1. Na2MnSnO4 (P2/m), ↑↓↑↓ spin stacking of (001) planes: r2SCAN net magnetization 0.0 μ_B/atom
2. MnV2S2Se2 (C2/m), 120° spin spiral: LDA net magnetization 0.0 μ_B/atom
3. Ti2FeCu9 (P4/mmm): PBEsol (remark: doubtful) net magnetization 0.3 μ_B/atom
4. Mo2Fe3Al (P4/mmm): PBEsol net magnetization 0.4 μ_B/atom